First-principles data

We ran LAK on r2SCAN geometries on an O atom (bonded to 1 In and 2 Ga; 3.06 Å from the defect) at interstitial H (charge -1; as H on metal; nearest metals Ga at 1.6 Å, In at 2.3 Å, Zn at 2.7 Å, Ga at 3.0 Å and Ga at 3.0 Å) in a-InGaZnO4 (low density, 4.75 g/cc) (remark: such values missed their lab check; a learned potential made the glass; usually not the lowest form at this charge; includes a lasting rearrangement of the glass) and found that its ¹⁷O QCC (C_Q) is 5.38 MHz.